Calculated properties

When CsTlCd2Cl6 (space group P2_1/m, no. 11) (no spin) is calculated with r²SCAN, the formation energy is -1.54 eV/atom.
We ran r²SCAN on RbKPd (space group Fmmm, no. 69) and found that its formation energy is 0.15 eV/atom.
We ran r²SCAN on KSiO(BO3) (space group P321, no. 150) and found that its formation energy is -2.63 eV/atom.
We ran r²SCAN on Na3O(CN) (space group R3m, no. 160) and found that its formation energy is -0.82 eV/atom.
When La2SnTe3 (space group P2_1/m, no. 11) is calculated with r2SCAN+rVV10, the formation energy is -1.52 eV/atom.
When K2CuPdCl6 (space group P2_1, no. 4) is calculated with r2SCAN+rVV10, the formation energy is -1.39 eV/atom.
When K2RuTaO6 (space group Fm-3m, no. 225) is calculated with HSE06, the formation energy is -1.95 eV/atom.
When Mg5SiSb2 (space group I-4m2, no. 119) is calculated with r2SCAN+rVV10, the formation energy is -0.36 eV/atom.
We ran HSE06 on Ba2PdO3 (space group Immm, no. 71) and found that its formation energy is -2.05 eV/atom.
When LiBa3Bi2 (space group I4/mmm) is calculated with r²SCAN, the formation energy is -1.00 eV/atom.
When Ba2Hg2Te3F2 (space group I-4m2, no. 119) is calculated with r²SCAN, the formation energy is -1.96 eV/atom.
When Cs6Te2S (space group P4_2/mnm, no. 136) is calculated with PBE, the formation energy is -0.95 eV/atom.
When BaSe (space group Cmcm, no. 63) is calculated with r2SCAN+rVV10, the formation energy is -2.28 eV/atom. In experiments on BaSe (Fm-3m), the formation enthalpy is -1.93 eV/atom (298.15 K).
We ran PBEsol on ScRe4Si2 (space group P4_2/mnm, no. 136) and found that its formation energy is -0.46 eV/atom.
When LiTbS2 (space group R-3m, no. 166) is calculated with r2SCAN+rVV10, the formation energy is -2.14 eV/atom.
We ran r2SCAN+rVV10 on NbTe2Br6 (space group P-1) and found that its formation energy is -0.72 eV/atom.
When NH4VHCl2 (space group P2_1/m, no. 11) is calculated with r²SCAN, the formation energy is -0.73 eV/atom.
We ran r2SCAN+U on NaVO3 (space group Cmcm, no. 63) and found that its formation energy is -2.38 eV/atom. Experimentally, NaVO3 (monoclinic, C2/c) has a formation enthalpy of -1147 kJ/mol, or -2.378 eV/atom (298 K).
When Mn2Ir4CuGa (space group R-3m, no. 166) is calculated with r²SCAN, the formation energy is -0.31 eV/atom.
We ran r2SCAN+D4 on SiHBr3 (space group P2_12_12_1, no. 19) and found that its formation energy is -0.69 eV/atom.
When TiVC2 (space group I4_1/amd, no. 141) is calculated with r²SCAN, the formation energy is -0.76 eV/atom.
We ran PBE on Lu4Ir7Ge4Si2 (space group I4/mmm) and found that its formation energy is -0.90 eV/atom.
We ran PBE on LiAgO (space group I4/mmm, no. 139) and found that its formation energy is -1.03 eV/atom.
When Nb3SiTe6 (space group Pc) is calculated with r2SCAN+rVV10, the formation energy is -0.56 eV/atom.
We ran r²SCAN on Ra2CmNbO6 (space group Fm-3m) and found that its formation energy is -3.21 eV/atom.
When K2MnS6 (space group R-3, no. 148) is calculated with r²SCAN, the formation energy is -0.78 eV/atom.
When elpasolite-type K2NaGaF6 (space group Fm-3m, no. 225) is calculated with r2SCAN+rVV10, the formation energy is -3.13 eV/atom.
When Cr2SiO4 (space group Fddd, no. 70) is calculated with r2SCAN+U, the formation energy is -2.38 eV/atom.
When CaMgCu2As2 (space group R-3m, no. 166) is calculated with r²SCAN, the formation energy is -0.69 eV/atom.
We ran PBE on V2OSe2 (space group I4/mmm, no. 139) and found that its formation energy is -1.24 eV/atom.
When La4Pt3Ge4 (space group C2/m, no. 12) is calculated with r²SCAN, the formation energy is -1.08 eV/atom.
When Cu5Be2I9 (space group P1, no. 1) is calculated with r2SCAN+rVV10, the formation energy is -0.34 eV/atom.